First-principles data

When a neutral Mg-on-Zn antisite (site 1 of 2) in MgCd4Zn2Te7 [Imm2] (28-atom cell, from the pure elements) is calculated with WC (remark: doubtful: it includes the strain energy of another functional's geometry), the energy of formation is -1.15 eV.

We ran MACE-MPA-0 (machine-learned potential) on Ca2GeAs2 [Cmc21] and found that its volume per atom is 24.7 Å^3/atom.

We ran SevenNet-l3i5 (machine-learned potential) on a neutral Te vacancy (6-fold site) in BaCaMgTe3 [Cmcm] (36-atom cell, from the pure elements) and found that its energy of formation is 2.60 eV.

When Bi on the Si site (next to 3 Ge and 1 Sn) in Sn5Ge4Si3 [No. 156] (1 in 9) is calculated with vdW-DF2 (remark: doubtful: it includes the strain energy of another functional's geometry), the substitutional energy is -0.02 eV.

When the (001) facet of Ag8Al [No. 139] (8.1 Å film) is calculated with optB88-vdW (remark: doubtful: the k-mesh, or the interpolation on it, may be too coarse), the average DOS within approximately ±0.2 eV of the Fermi level is 0.362 states/eV per atom.

We ran HSE06 on Br on the Se site (site 1 of 2) in a sheet of ordered GeS0.25Se0.5Te0.25 (1 in 8) and found that its theoretical largest spacing between adjacent energy levels near the Fermi level is 0.589 eV and its theoretical HOMO-LUMO energy gap ΔEHL is 0.000 eV.

We ran rVV10 on a two-dimensional structure of ZrTi2SnSe8 [No. 12] (1 layer) and found that its average DOS within approximately ±0.2 eV of the Fermi level is 0.209 states/eV per atom.

We ran BEEF-vdW on Ag3CuCo2Sn2 [No. 166] and found that its average DOS within approximately ±0.4 eV of the Fermi level is 0.595 states/eV per atom.

We ran GGA-PBEsol on a neutral vacant Al site (site 2 of 2) in GaAl6P7 [No. 146] (28-atom cell, from the pure elements) (remark: doubtful) and found that its energy of formation is 5.20 eV.

When CaAg2C2O6 [No. 148] is calculated with mBJ, the theoretical largest spacing between adjacent energy levels near the Fermi level is 3.680 eV and the theoretical HOMO-LUMO energy gap ΔEHL is 3.680 eV.

We ran r²SCAN on the (110) facet of CoPtNi3 [No. 107] (7.3 Å film) (remark: doubtful: it includes the strain energy of another functional's geometry) and found that its surface formation energy is 2.18 J m-2.

We ran GGA-PBEsol on Si35C33O2 [No. 1] (middle pair) (remark: doubtful: the cell isn't fully relaxed) and found that its pair binding energy (negative = bound) is 0.819 eV.

We ran HSE06 on the (010) facet of Mg2HgSe3 [No. 9] (12.7 Å film) and found that its theoretical energy band gap is 2.50 eV.

When the (0001) facet of Fe5Co2 [No. 166] (11.3 Å film) is calculated with GGA-PBEsol, the average DOS within approximately ±0.2 eV of the Fermi level is 0.865 states/eV per atom, the spin polarization around the Fermi energy is -47.64 % and the largest local spin magnetic moment μ_spin is 2.808 μ_B.

We ran r²SCAN on the (100) facet of ordered Ge0.4Si0.6 [No. 15] (8.7 Å film, hydrogen-capped) and found that its γ (relative to bulk and molecular H2) is 0.368 J m-2.

We ran LDA on Bi4Ge3O12 [No. 220] (remark: doubtful: it includes the strain energy of another functional's geometry) and found that its E_f is -1.80 eV/atom.